DFT results

formula	space group	theory	result
Ca2RuSi2	C2/m	r2SCAN meta-GGA	nearest neighbours (Ru–Si) 2.36 Å; nearest neighbours (Ca–Si) 2.93 Å
triclinic FrBrCl$_3$	P1	r2SCAN+rVV10	nearest neighbours (Cl–Cl) 2.08 Å; nearest neighbours (Br–Cl) 2.36 Å; nearest neighbours (Fr–Cl) 3.50 Å
tetragonal Ru$_4$TiZr$_5$	P4/mmm	r2SCAN meta-GGA	nearest neighbours (Zr–Ru) 2.82 Å; nearest neighbours (Zr–Ti) 2.96 Å
hexagonal AlTe	P$\bar{6}$m2	r2SCAN+rVV10	nearest neighbours (Al–Al) 2.56 Å; nearest neighbours (Al–Te) 2.68 Å
monoclinic CuSeO$_3$	P2$_1$/m	r2SCAN+rVV10	nearest neighbours (Se–O) 1.70 Å; nearest neighbours (Cu–O) 1.92 Å
monoclinic Bi$_3$Sr	C2/m	r2SCAN+rVV10	nearest neighbours (Bi–Bi) 2.99 Å; nearest neighbours (Sr–Bi) 3.44 Å
BaAuSi	P-6m2	r2SCAN meta-GGA	nearest neighbours (Au–Si) 2.50 Å; nearest neighbours (Ba–Au) 3.54 Å
monoclinic AlK$_6$Sb$_3$	P2$_1$/m	r2SCAN+rVV10	nearest neighbours (Al–Sb) 2.59 Å; nearest neighbours (K–K) 3.42 Å; nearest neighbours (K–Sb) 3.48 Å
monoclinic LiK$_4$Rb$_3$Cl$_8$	C2/m	r2SCAN+rVV10	nearest neighbours (Li–Cl) 2.82 Å; nearest neighbours (K–Cl) 3.06 Å; nearest neighbours (Rb–Cl) 3.18 Å
orthorhombic POBr$_3$	Pnma	r2SCAN+rVV10	nearest neighbours (P–O) 1.47 Å; nearest neighbours (P–Br) 2.17 Å
Ti3Nb3Sb2	R32	r2SCAN meta-GGA	nearest neighbours (Ti–Nb) 2.62 Å; nearest neighbours (Ti–Sb) 2.91 Å
BaSr2	R-3m	r2SCAN meta-GGA	nearest neighbours (Sr–Sr) 4.32 Å; nearest neighbours (Ba–Ba) 4.37 Å
Ti3CS	Cmcm	r2SCAN meta-GGA	nearest neighbours (Ti–C) 2.08 Å; nearest neighbours (Ti–S) 2.42 Å
monoclinic C$_{14}$H$_{16}$B$_2$F$_4$N$_4$	P2$_1$/c	r2SCAN+rVV10	nearest neighbours (C–H) 1.08 Å; nearest neighbours (C–N) 1.33 Å; nearest neighbours (C–C) 1.38 Å; nearest neighbours (B–F) 1.39 Å
monoclinic TiCr$_2$In$_2$S$_6$	C2/m	r2SCAN meta-GGA	nearest neighbours (Cr–S) 2.42 Å; nearest neighbours (Ti–S) 2.44 Å; nearest neighbours (In–S) 3.07 Å
ZrTi2NiPd3As4	Pm	r2SCAN meta-GGA	nearest neighbours (Ni–As) 2.38 Å; nearest neighbours (Pd–As) 2.44 Å; nearest neighbours (Ti–As) 2.57 Å; nearest neighbours (Zr–As) 2.68 Å
tetragonal Ti$_2$Zr$_2$GeSi	P4mm	r2SCAN meta-GGA	nearest neighbours (Ti–Si) 2.68 Å; nearest neighbours (Ti–Ge) 2.72 Å; nearest neighbours (Zr–Si) 2.80 Å; nearest neighbours (Zr–Ge) 2.81 Å
PdZrF6	Fm-3m	r2SCAN meta-GGA	nearest neighbours (Zr–F) 2.01 Å; nearest neighbours (Pd–F) 2.16 Å
trigonal AcLi$_2$KAs$_2$	P$\bar{3}$m1	r2SCAN+rVV10	nearest neighbours (Li–As) 2.63 Å; nearest neighbours (Ac–As) 3.23 Å; nearest neighbours (K–Li) 3.31 Å
orthorhombic Ba$_2$Se$_3$	Cmc2$_1$	r2SCAN+rVV10	nearest neighbours (Se–Se) 2.48 Å; nearest neighbours (Ba–Se) 3.17 Å
K2PaV2O7	C2/m	r2SCAN+U	nearest neighbours (V–O) 1.79 Å; nearest neighbours (Pa–O) 2.14 Å; nearest neighbours (K–O) 2.90 Å
hexagonal In$_3$PtRhY$_3$Ge	P$\bar{6}$	r2SCAN meta-GGA	nearest neighbours (Rh–In) 2.76 Å; nearest neighbours (Pt–In) 2.80 Å; nearest neighbours (In–Ge) 2.90 Å; nearest neighbours (Y–Pt) 3.02 Å
RbLuTe4	P4/nbm	r2SCAN+rVV10	nearest neighbours (Te–Te) 2.81 Å; nearest neighbours (Lu–Te) 3.15 Å; nearest neighbours (Rb–Te) 3.73 Å
monoclinic InHfSc$_3$	P2$_1$/m	r2SCAN meta-GGA	nearest neighbours (Sc–Hf) 3.06 Å; nearest neighbours (Sc–In) 3.11 Å
triclinic C$_{14}$H$_{16}$AlNS$_2$	P$\bar{1}$	r2SCAN+rVV10	nearest neighbours (H–C) 1.08 Å; nearest neighbours (N–C) 1.33 Å; nearest neighbours (C–C) 1.37 Å; nearest neighbours (C–S) 1.71 Å; nearest neighbours (Al–C) 1.98 Å
triclinic Ca$_2$SrSi$_3$O$_9$	P$\bar{1}$	r2SCAN meta-GGA	nearest neighbours (Si–O) 1.59 Å; nearest neighbours (Ca–O) 2.31 Å; nearest neighbours (Sr–O) 2.42 Å
LaPdGa2Si	Imm2	r2SCAN meta-GGA	nearest neighbours (Ga–Si) 2.48 Å; nearest neighbours (Pd–Si) 2.49 Å; nearest neighbours (La–Ga) 3.24 Å
orthorhombic AuLaSrTe$_3$	Pnma	r2SCAN+rVV10	nearest neighbours (Au–Te) 2.74 Å; nearest neighbours (La–Te) 3.21 Å; nearest neighbours (Sr–Te) 3.37 Å
cubic Be$_{17}$Ca$_{12}$O$_{29}$	F$\bar{4}$3m	r2SCAN meta-GGA	nearest neighbours (Be–O) 1.54 Å; nearest neighbours (Ca–O) 2.33 Å
tetragonal Ga$_3$Ru$_4$Fe	P4/mmm	r2SCAN meta-GGA	nearest neighbours (Fe–Ru) 2.57 Å; nearest neighbours (Ru–Ga) 2.58 Å
cubic InHfRu$_2$	Fm$\bar{3}$m	r2SCAN meta-GGA	nearest neighbours (Ru–Hf) 2.78 Å; nearest neighbours (Ru–In) 2.78 Å
NiPdCuZn	F-43m	r2SCAN meta-GGA	nearest neighbours (Ni–Cu) 2.53 Å; nearest neighbours (Pd–Cu) 2.53 Å; nearest neighbours (Pd–Zn) 2.53 Å